## bare α-Al2O3(0001), etch step NF3(g) → F (on 1 Al) + NF2 (on 1 O) (NF3 breaking its N-F bond), 1.37 nm² cell
HSE06-D3(BJ)//r²SCAN+rVV10 results
remark: not checked against measurements
reactant adsorption energy before reaction (negative means binding): -0.56 eV
energy of reaction, separated reactants to product: -1.86 eV

## mono-F-terminated Si(111), one F per top-layer Si, etch step (*Si)3Si• + Br2(g) → (*Si)3SiBr + Br(g) (the dangling bond taking Br from Br2), 1.15 nm² surface cell
HSE06-D3(BJ)//r²SCAN+rVV10 with a CCSD(T) cluster correction results
remark: not checked against measurements; without the halogen atom's spin-orbit coupling
reactant adsorption energy before reaction (negative means binding): -0.42 eV
reaction energy from the separated reactants to the separated products: -1.57 eV
reaction energy before product desorption, relative to the separated reactants: -1.61 eV

## F-terminated α-quartz SiO2(0001) (9.7 F/nm²), etch step (*O)SiF3 + CF2(g) → SiF3-CF2-*O (CF2 inserting into the Si-O back bond; once the site has reacted with 1 HF), 1.44 nm² surface cell
rev-vdW-DF2//r²SCAN+rVV10 results
remark: not checked against measurements
E_ads of the reactant (negative if bound): -0.20 eV
relative energy of the product (separated reactants = 0): -0.58 eV

## Si0.5Ge0.5(100)-(2×1), with one H on each dimer atom, etch step (*Ge)2(*GeH)SiH + HF(g) → (*Ge)2SiHF + *GeH2 (HF breaking the Si-Ge dimer bond), at a site where one Si atom starts bonded to H at 1.49, Ge at 2.38, Ge at 2.39, Ge at 2.44 Å, 1.22 nm² cell
rev-vdW-DF2//r²SCAN+rVV10 results
remark: not checked against measurements; one random arrangement of the alloy
reactant adsorption energy before reaction (negative means binding): -0.18 eV
energy of reaction, separated reactants to product: -1.03 eV

## β-Si3N4(0001) surface with 6.0 NH2/nm² and 6.0 NH/nm², reaction N-SiH2(NEt2)* + H → N-SiH2* + HNEt2 (ligand's removal by a hydrogen atom; following N-H* + SiH2(NEt2)2 → N-SiH2(NEt2)* + HNEt2; the grafted Si is bonded to one NH of the surface), 1.50 nm² surface cell
rev-vdW-DF2//r²SCAN+rVV10 results
remark: not checked against measurements
reactant adsorption energy (negative if bound): -0.05 eV
reaction energy from separated reactants to separated products: -0.29 eV

## clean Si(001)-(2×1) with a subsurface Ga atom under the reaction site, reaction Si2H6(g) → Si2H5* + H* (dissociative adsorption) at the two atoms of one dimer (bare Si and bare Si), 2.36 nm² surface cell
rev-vdW-DF2//r²SCAN+rVV10 results
remark: not checked against measurements
reactant adsorption energy (negative if bound): -0.53 eV
product energy referenced to the separated reactants: -2.28 eV

## H-terminated GaN(0001), reaction NH2(g) + H* → NH3(g) (abstraction by a radical) at a surface Ga atom, 0.75 ML H coverage, 1.05 nm² surface cell
r²SCAN+rVV10 results
remark: not checked against measurements
reactant adsorption energy (negative if bound): -1.78 eV
reaction energy from separated reactants to separated products: -1.24 eV
reaction energy ΔE, separated reactants → adsorbed products (before desorption): -3.21 eV
ΔE_des of the gaseous product: 1.97 eV

## H-precovered Si(001)-(2×1), reaction site excepted, with one C atom in the subsurface directly under the site, reaction Ge2H6(g) → GeH3* + GeH3* (dissociative adsorption) at the two atoms of one dimer (bare Si and bare Si), 2.36 nm² surface cell
RPBE//r²SCAN+rVV10 results
remark: not checked against measurements
reactant adsorption energy (negative if bound): 0.05 eV
product energy referenced to the separated reactants: -1.75 eV

## ZnF2(110) surface, ligand transfer F* + Al(CH3)3 → CH3* + AlF(CH3)2, which hands CH3 to a top Zn atom (originally bonded to 5 F), 1.65 nm² surface cell
r²SCAN+rVV10 results
remark: not checked against measurements
reactant adsorption energy before reaction (negative means binding): -1.81 eV
reaction energy from the separated reactants to the separated products: 0.13 eV

## clean Ge(001)-2×1, reaction SiH2Cl2(g) → SiHCl2* + H* (dissociative adsorption) at neighbouring atoms of two dimers in one row (bare Ge and bare Ge), 2.56 nm² cell
r²SCAN+rVV10 results
remark: not checked against measurements
reactant adsorption energy (negative if bound): -0.53 eV
product energy referenced to the separated reactants: -1.47 eV

## amorphous HfO2 surface with an F coverage of 6.7 nm⁻², ligand transfer F* + AlCl(CH3)2 → Cl* + AlF(CH3)2, which hands Cl to a top Hf atom (originally bonded to 5 F and 1 O), 1.19 nm² surface cell
ωB97M-V//r²SCAN+rVV10 results
remark: not checked against measurements; one patch of a glass that a learned potential made; the surface is metastable, as it has a lower form
reactant adsorption energy before reaction (negative means binding): -1.91 eV
reaction energy from the separated reactants to the separated products: 0.01 eV
reaction energy before product desorption, relative to the separated reactants: -1.90 eV
energy change on desorption of the gaseous product: 1.90 eV

## clean (2×4)-reconstructed (001) surface of InP with mixed dimers, reaction AsH2C(CH3)3(g) → AsHC(CH3)3* + H* (dissociative adsorption; AsHC(CH3)3 goes to the In atom and H to the P atom) at the two atoms of one dimer (bare In and bare P), 2.77 nm² surface cell
RPBE//r²SCAN+rVV10 results
remark: not checked against measurements
reactant adsorption energy (negative if bound): 0.05 eV
product energy referenced to the separated reactants: -0.48 eV

## pristine β-Ga2O3(010), ligand transfer O* + SOCl2 → O-SOCl* + Cl*, which hands Cl to a top Ga atom (originally bonded to 3 O), 1.37 nm² surface cell
HSE06-D3(BJ)//r²SCAN+rVV10 results
remark: not checked against measurements; the surface is metastable, as it has a lower form
reactant adsorption energy before reaction (negative means binding): -1.25 eV
energy of reaction, separated reactants to product: -3.29 eV
product energy relative to the isolated reactants, at the most favourable site found: -3.79 eV

## bare bixbyite In2O3(111), reaction Hf(NMe2)4 → Hf(NMe2)3* + NMe2* (dissociative adsorption), 1.78 nm² surface cell
HSE06-D3(BJ)//r²SCAN+rVV10 results
remark: not checked against measurements
reactant adsorption energy (negative if bound): -3.38 eV

## (10-10) face of AlN with all outermost Al singly NH2-terminated and all outermost N singly H-terminated, reaction N-H* + GaMe3 → N-GaMe2* + CH4 (first ligand exchange), 0.93 nm² supercell
r²SCAN+rVV10 results
remark: not checked against measurements
E_ads before reaction (negative = bound): -1.10 eV
reaction energy from separated reactants to separated products: -0.89 eV
net energy change from isolated reactants to isolated products at the most favorable site examined: -1.86 eV
ΔE (separated reactants → adsorbed products, before desorption): -0.77 eV